Calculated properties

oxygen vacancy in amorphous Ga–Zn–O (Ga:Zn = 5:1), 174-atom sample no. 7; HSE06 (relaxed in HSE06) (remark: a learned potential made the glass; not checked against measurements); migration energy for long-range transport measured from the global-minimum site, charge state +2: 1.34 eV
H at an interstitial site in amorphous InGaZnO4 formed by cooling at 3 K/ps, 168-atom sample no. 3; r2SCAN (remark: a learned potential made the glass; the activation energy is too high, to judge by measurements); migration energy for long-range transport measured from the global-minimum site, charge state +1: 1.12 eV
an O vacancy in amorphous In-Ga-Zn oxide (In:Ga:Zn = 2:3:1), 174-atom sample no. 3; HSE06 (relaxed in HSE06) (remark: a learned potential made the glass; not checked against measurements); migration energy for long-range transport measured from the global-minimum site, charge state +2: 1.45 eV
interstitial H in amorphous In-Ga oxide (In:Ga = 3:1), 180-atom sample no. 5; HISS (remark: a learned potential made the glass; the activation energy is too high, to judge by measurements); migration energy for long-range transport measured from the global-minimum site, charge state +1: 1.59 eV